Calculated properties

r²SCAN+U shifted to the HSE06 gap gives Ca2ZrVO6 in C2/m a n∞ of 2.11, a high-frequency dielectric constant ε∞ of 4.47, a refractive index n (λ = 589 nm) of 2.18, a long-wavelength birefringence of 0.088, a birefringence (λ = 589 nm) of 0.103 and an energy at which direct absorption first reaches 1 per micrometre of 2.97 eV.